Computed values

V_N carrying 2 extra H atoms near the Al2O3/GaN(0001) heterointerface, 0.9 Å from the Al2O3/N-face GaN(000-1) interface (interface 2), on the GaN side
functional: HSE06
remark: one site in one model; one charge is only metastable; this method missed its lab check
transition level above valence band of GaN (+1/0): 3.52 eV
transition level above valence band of GaN (+1/-1): 3.29 eV

near-interface Ga vacancy in a pseudomorphic Al0.25Ga0.75N/GaN(0001) heterostructure, interface 2: N-polar GaN(000-1) in contact with Al0.25Ga0.75N, site 1.0 Å into Al0.25Ga0.75N with 4 N neighbours
functional: TASK
remark: one site in one model; the same calculation in HSE06 missed its lab check
transition level above valence band of GaN (0/-1): 0.85 eV
transition level above valence band of GaN (-1/-2): 1.23 eV
transition level above valence band of GaN (-2/-3): 1.63 eV

V_Ga near the SiO2/GaN interface on the polar faces of GaN, 6.0-Å depth in GaN relative to interface 1, (0001) (Ga-polar) GaN face adjoining SiO2, bonded to 4 N atoms
functional: HISS
remark: one site in one model; the same calculation in HSE06 missed its lab check
transition level above valence band of GaN (0/-1): 1.65 eV